[r2SCAN] Hf4Fe3Cu (space group P4/mmm): states at the Fermi level per eV per atom of its element (Hf 5d) = 0.53, states at the Fermi level per eV per atom of its element (Fe 3d) = 0.41, states at the Fermi level per eV per atom of its element (Cu 3d) = 0.18
[r2SCAN] Sr2Rh3Ge (space group R-3m): states at the Fermi level per eV per atom of its element (Sr 4d) = 0.16, states at the Fermi level per eV per atom of its element (Rh 4d) = 0.59, states at the Fermi level per eV per atom of its element (Ge 4s) = 0.027, states at the Fermi level per eV per atom of its element (Ge 4p) = 0.44
[r2SCAN] YTi (space group Pbcm): states at the Fermi level per eV per atom of its element (Y 4d) = 0.15, states at the Fermi level per eV per atom of its element (Ti 3d) = 0.17
[r2SCAN] La2Ni4AlSn3 (space group P-4m2): states at the Fermi level per eV per atom of its element (La 5d) = 0.86, states at the Fermi level per eV per atom of its element (La 4f) = 0.081, states at the Fermi level per eV per atom of its element (Ni 3d) = 0.67, states at the Fermi level per eV per atom of its element (Al 3p) = 0.52, states at the Fermi level per eV per atom of its element (Sn 5s) = 0.032, states at the Fermi level per eV per atom of its element (Sn 5p) = 0.46
[r2SCAN] Zr3Ni2AuZn3 (space group P-62m): states at the Fermi level per eV per atom of its element (Zr 4d) = 0.88, states at the Fermi level per eV per atom of its element (Ni 3d) = 0.35, states at the Fermi level per eV per atom of its element (Au 5d) = 0.066, states at the Fermi level per eV per atom of its element (Zn 3d) = 0.009
[r2SCAN] Pd2AgGa8 (space group C2/m): states at the Fermi level per eV per atom of its element (Pd 4d) = 0.15, states at the Fermi level per eV per atom of its element (Ag 4d) = 0.066, states at the Fermi level per eV per atom of its element (Ga 4s) = 0.085, states at the Fermi level per eV per atom of its element (Ga 4p) = 0.20
[r2SCAN] RhPt12In3 (space group P4/mmm): states at the Fermi level per eV per atom of its element (Rh 4d) = 1.35, states at the Fermi level per eV per atom of its element (Pt 5d) = 0.87, states at the Fermi level per eV per atom of its element (In 5s) = 0.082, states at the Fermi level per eV per atom of its element (In 5p) = 0.084
[r2SCAN] Zr6IrZn (space group R-3): states at the Fermi level per eV per atom of its element (Zr 4d) = 1.16, states at the Fermi level per eV per atom of its element (Ir 5d) = 0.38, states at the Fermi level per eV per atom of its element (Zn 3d) = 0.027
[r2SCAN] ordered NbW1.5Mo0.5 (space group Cmmm): states at the Fermi level per eV per atom of its element (Nb 4d) = 0.34, states at the Fermi level per eV per atom of its element (W 5d) = 0.38, states at the Fermi level per eV per atom of its element (Mo 4d) = 0.27
[r²SCAN+rVV10] Bi2Nb3Se6 (space group P63/mcm): states at the Fermi level per eV per atom of its element (Bi 6s) = 0.006, states at the Fermi level per eV per atom of its element (Bi 6p) = 0.087, states at the Fermi level per eV per atom of its element (Nb 4d) = 1.03, states at the Fermi level per eV per atom of its element (Se 4p) = 0.13
[r²SCAN+rVV10] Sc5Bi4Te (space group I4/m): states at the Fermi level per eV per atom of its element (Sc 3d) = 0.48, states at the Fermi level per eV per atom of its element (Bi 6s) = 0.002, states at the Fermi level per eV per atom of its element (Bi 6p) = 0.069, states at the Fermi level per eV per atom of its element (Te 5s) = 0.001, states at the Fermi level per eV per atom of its element (Te 5p) = 0.040
[r2SCAN] Y7In (space group Fm-3m): states at the Fermi level per eV per atom of its element (Y 4d) = 0.61, states at the Fermi level per eV per atom of its element (In 5s) = 0.005, states at the Fermi level per eV per atom of its element (In 5p) = 0.28
[r2SCAN] Ho4RhCd (space group F-43m): states at the Fermi level per eV per atom of its element (Ho 5d) = 0.93, states at the Fermi level per eV per atom of its element (Rh 4d) = 0.19, states at the Fermi level per eV per atom of its element (Cd 4d) = 0.017
[r2SCAN] Ag2Au9Ga4 (space group P-3m1): states at the Fermi level per eV per atom of its element (Ag 4d) = 0.062, states at the Fermi level per eV per atom of its element (Au 5d) = 0.11, states at the Fermi level per eV per atom of its element (Ga 4s) = 0.17, states at the Fermi level per eV per atom of its element (Ga 4p) = 0.45
[r2SCAN] SrCoZnGe2 (space group I-4m2): states at the Fermi level per eV per atom of its element (Sr 4d) = 0.20, states at the Fermi level per eV per atom of its element (Co 3d) = 0.63, states at the Fermi level per eV per atom of its element (Zn 3d) = 0.008, states at the Fermi level per eV per atom of its element (Ge 4s) = 0.013, states at the Fermi level per eV per atom of its element (Ge 4p) = 0.17
[r2SCAN] Sr3Pd4In2 (space group C2/m): states at the Fermi level per eV per atom of its element (Sr 4d) = 0.38, states at the Fermi level per eV per atom of its element (Pd 4d) = 0.19, states at the Fermi level per eV per atom of its element (In 5s) = 0.061, states at the Fermi level per eV per atom of its element (In 5p) = 0.79